Q: What does r2SCAN+rVV10 give for the cesium hafnium sulfide Cs6HfS4 (P63mc, #186)?
A: The mean Bader charge (Cs) is 0.62 e, the mean Bader charge (Hf) is 1.99 e and the mean Bader charge (S) is -1.38 e.

Q: What does DFT (r2SCAN) give for the Ba-Zn-In compound Ba2ZnIn2 (C2/m, #12)?
A: The volume is 34 Å³ per atom.